gaseous GeMe2(iPr)⁺, singlet, cation of: isopropyldimethylgermanium
functional: ωB97X-D3(BJ)
E_ZPE: 4.549 eV

bare TiN(100) surface, reaction MoOCl4 → MoOCl3* + Cl* at a full inhibitor layer of ethanol (bound by EtOH → C2H5O* + ½ H2; 6.7 per nm²), supercell area of 1.78 nm²
functional: r²SCAN+rVV10
TS bond length of the reacting Mo–Cl pair: 3.06 Å
TS bond length of the reacting Cl–Ti pair: 2.81 Å

the reaction NiCl2* + SiH3* → NiCl* + SiH3Cl* on Si-terminated NiSi2(111)
functional: r²SCAN+rVV10//rev-vdW-DF2
remark: the same calculation in rev-vdW-DF2 missed its lab check; the saddle is only one stage's, and another may be higher; DFT didn't follow the whole path
activation energy relative to the separately adsorbed reactants: 0.83 eV

W(110) (clean surface), full inhibitor layer of ethanethiol (bound by EtSH → C2H5S* + ½ H2), A = 1.48 nm², θ = 6.1 molecules nm⁻²
functional: r²SCAN+rVV10
remark: the full layer's count is a toss-up
mean S-W bond length to the surface: 2.49 Å
average Bader charge on each molecule's largest adsorbed fragment: -0.60 e
dipole moment change per cell with respect to the uninhibited surface (positive end outward = positive): 1.67 e Å

amorphous InGaZnO4 of low density (5.24 g/cm³), Ga atom (bonded to 5 O; 3.59 Å from the defect) at interstitial H (charge -1; as a hydroxyl; nearest metals Zn at 2.4 Å, In at 2.7 Å, Zn at 2.8 Å, In at 2.9 Å and In at 2.9 Å)
functional: HSE06 on r²SCAN geometries
remark: such values missed their lab check; a learned potential made the glass; it may ionize in a larger cell; metals trap two of the electrons, and in HSE06 such forms are almost never as stable as charge +1
gallium-71 quadrupolar coupling C_Q: 13.5 MHz

Ta5B6 (Cmmm, No. 65), r2SCAN-optimized geometry with lattice parameters a < c < b
functional: LAK
ballistic-limit conductance per cross-sectional area, current crossing the (111) plane: 0.574 ×10¹⁵ S/m²

diamond cubic Si (Fd-3m), N on Si's site next to interstitial N, charge 0, C2 symmetry, local vibrational mode: the 4th highest of 4, shared by the defect's N and N
functional: r2SCAN
fraction of the mode's kinetic energy on a Si atom 1.79 Å from the defect's N atom (smaller fraction of 2 such atoms): 0.02
displacement angle θ relative to ⟨111⟩ (one N of the two in the defect): 7 degrees

Al-site Mn at the coincidence interface of Al3Sc(111) on O-terminated α-quartz SiO2(0001), Al replaced by a solute atom 1.5 Å from the interface, coverage one solute per 0.87 nm², 3 and 4 surface cells matched, relative rotation 30°, SiO2 strained 1.7% and 1.7%
functional: r2SCAN
remark: not checked against measurements; an idealized interface, with no sites tried inside the SiO2; the partner has distorted; a lower structure may exist; the solute relaxes over 1 Å off that site
ΔE_seg from a substitutional site in bulk Al3Sc (negative = attractive): -0.15 eV